a free-standing (010) film of 6 cation layers cut from polar orthorhombic (Pca21) HfO2, polar axis c, bare by PBEsol on r²SCAN+rVV10 geometries (remark: not checked against measurements; it may have no barrier to the lower form; only metastable) => surface formation energy (mean of both faces) 1.92 J/m², ΔE_tot w.r.t. the bulk P21/c phase 584.5 meV per cation, magnitude of the vacuum-level offset between the two faces 0.00 eV
free-standing (100) slab of antipolar orthorhombic (Pbca) Hf₀.₅Zr₀.₅O₂ with 6 cation layers, indexed on a 10.0 × 5.2 × 5.1 Å cell, Hf and Zr in alternate planes, with 2 HF taken up on each face per 27 Å² cell by r²SCAN on r²SCAN+rVV10 geometries (remark: not checked against measurements) => surface formation energy (mean of both faces, relative to the crystal and free HF at 0 K) -0.92 J/m², formation energy relative to monoclinic P21/c bulk and gas-phase HF at 0 K -212.9 meV per cation, bulk energy difference ΔE, parent phase minus monoclinic (P21/c) phase 40.9 meV per cation